Simulation summary

Calculations on Rh_3/IrO2(110) (clean surface) (most stable isomer not lying flat on the surface) with r2SCAN+rVV10 (remark: may include a change of the surface itself; the heaped form may be barely stable, or a saddle; the thin slab distorts) yield a shortest Rh-Rh bond length in the cluster of 2.36 Å, a nearest-neighbor distance to a surface O atom of 2.15 Å, a cluster charge by Bader (QTAIM) partitioning of 1.11 e, a Hirshfeld-partitioned net spin moment on the supported cluster of 4.4 μ_B and a cluster/support interaction energy with the isolated cluster kept at its adsorbed geometry (positive for attraction) of 5.92 eV.